ordered WSe₁.₇₅Te₀.₂₅ [P3m1], neutral Se monovacancy (site 7 of 7), 36-atom simulation cell by PBE+D3(BJ) → average outward displacement of the defect's nearest neighbors -0.120 angstrom, largest displacement magnitude among host-lattice atoms 0.138 angstrom
Mo₄Se₄TeS₃, ultrathin sheet by HSE06 → theoretical band gap 0.23 eV
HfZrTi₂N₄ [Cmmm], W-for-Hf substitution, 1 out of 4 by PBE → near-Fermi-level density of states (DOS, window half-width ≈ 0.4 eV) 0.434 states/eV per atom
ZrTiO4 [Pmma], (100) surface, 5.8 Å film by RPBE → E_vac − E_VBM 6.27 eV
HfZrO4 [I41/a], (110) surface, 3.6 Å film by HSE06@PBE → E_vac − E_VBM 7.25 eV
TaNbO₅ [P1], Ti-for-Ta substitution (site 3 of 3), 1 out of 6 by PBEsol → energy of substitution 1.69 eV
HfZrS4 [C2/m], sheet, 1 layer by PBEsol → theoretical lowest direct bandgap 1.023 eV
TiPBr [P3m1], ultrathin sheet, 5-layer by PET-OMat-S+D3(BJ) (machine-learned potential) → cleavage energy 0.51 J/m^2
Ta2NbVO10 [Pm] by revPBE (remark: doubtful) → electron band mass 1.58 m0
CsCl-type LiAg [Pm-3m], (110) surface, 4.4 Å film by LDA → theoretical band gap 0.00 eV
Hf₂TaGe₄Si₂ [C222] by SCAN (remark: doubtful: it includes the strain energy of another functional's geometry) → enthalpy of mixing ΔH_mix from the C222 end members Ta₃Ge₄Si₂ and Hf₃Ge₄Si₂ -14.81 meV/atom
ordered Sn₀.₅Ge₀.₅ [P6₃mc], Al-for-Sn substitution, 1 out of 18 by PBEsol → energy of substitution 0.04 eV